Calculated properties

gaseous Cd(OH)2, name: dihydroxocadmium / ωB97M-V//ωB97X-D3(BJ) / Cd-centred 5s character of the orbital holding the additional electron in the structurally relaxed anion 52 % / O-centred 2p character of the orbital holding the additional electron in the structurally relaxed anion 19 % / proportion of the added electron's orbital lying outside the occupied shells of the free atoms at the optimized anion geometry 25 % / √⟨r²⟩ of the excess-electron orbital at the anion's equilibrium structure 2.3 angstrom